Within r²SCAN with spin–orbit coupling, Hf3Co8Pd [R3m] is found to have a μ_orb of Pd (spins ∥ c) of 0.004 μ_B and a mL(Pd) with spins along the a direction of 0.006 μ_B. Within r2SCAN, SnCu4Sr2Sb3 [P-4m2] is found to have a shear modulus G of 22.1 GPa, a Young's modulus E of 59.8 GPa and a universal anisotropy index (5G_V/GR + KV/KR − 6) of 0.45. Within r²SCAN+rVV10 shifted to the HSE06 gap, C36H26S4 [P-1] is found to have an optical absorption coefficient for vertical transitions at a wavelength of 589 nm of 27 per μm. Within r2SCAN, AlIrRhHf [I-4m2] is found to have an electric field gradient Vzz at Hf of -1.07 ×10²¹ V/m², a modulus of the hafnium nuclear quadrupole coupling e²Qq/h of 86.8 MHz, a max. NQR freq. (Hf) of 18.6 MHz and an electric field gradient Vzz at Rh of 0.69 ×10²¹ V/m². Measurements on CdCu2SiS4 (Pmn21) find a band gap of 2.45 eV (orthorhombic). Within G0W0@r²SCAN, plus r²SCAN's shift by spin-orbit coupling, CdCu2SiS4 [Pmn21] (with r2SCAN cell and atomic positions) is found to have a calculated Eg^dir of 2.34 eV. Within r2SCAN, GaFePt2 [P4/mmm] is found to have an electric field gradient Vzz at Pt of -17.1 ×10²¹ V/m² and an EFG asymmetry parameter η at the Pt site of 0.99. RhLa2Ba [R3m] was studied in r2SCAN, where its average volume per atom equals 40.1 Å^3/atom. rhombohedral NiTiO3(0001) on a cubic PbSe(111) substrate was studied in r²SCAN+rVV10 with HSE06 band edges (remark: this method missed its lab check), where its Ec(film) - Ec(substrate) equals 1.22 eV. Within r2SCAN, VNiPd2 [I4/mmm] is found to have a TCW of -14 K and a maximum spin wave speed c_max of 95 km/s. Within r²SCAN+rVV10 with HSE06 band edges, cubic InSb(100) contacted by tetragonal NbP(001) (remark: this method failed a lab check: a barrier's change between two metals on one substrate) is found to have a p-type Schottky barrier of 0.29 eV. Ba_Hf in HfBa2O4 [I4/mmm] (at the defect's most favorable μ limit) was studied in r²SCAN with HSE06 band edges (remark: further charges may be stable), where its E_f(q = 0, EF = E_VBM) equals 3.88 eV, its E_f(q = -1, EF = E_VBM) equals 5.43 eV and its E_f(q = -2, EF = E_VBM) equals 7.11 eV. P vacancy in Na2Ge3P3 [C2/m] (site 4i at 0.25 0 0.8) was studied in HSE06, where its donor level (+/0) above Ev equals 0.23 eV, its donor level (+/0) below Ec equals 1.50 eV, its acceptor level (0/−) above Ev equals 0.65 eV and its acceptor level (0/−) below Ec equals 1.07 eV. AgMnAs2O7 [C2] was studied in r²SCAN with spin–orbit coupling, where its mL(Ag) with the spin axis along [0.46 0 1] equals 0.009 μ_B and its mL(Mn) with the spin axis along [0.46 0 1] equals -0.019 μ_B. The 193Ir Mössbauer effect in IrBa4Se [C2/m] was studied in r²SCAN+rVV10, where its nuclear quadrupole splitting of Ir equals 1.91 mm/s, its electric field gradient Vzz at Ir equals 12.2 ×10²¹ V/m² and its EFG asymmetry parameter η at the Ir site equals 0.31. UHo2K2S6 [C2/m] was studied in r²SCAN+rVV10, where its abs(ms) on U (SOC, no 4f moments) equals 1.77 μ_B. TiMnSr2O6 [P4/mmm] was studied in r²SCAN with spin–orbit coupling, where its magnetocrystalline anisotropy constant equals -0.016 MJ/m³ and its E_MAE equals -0.011 meV per magnetic atom.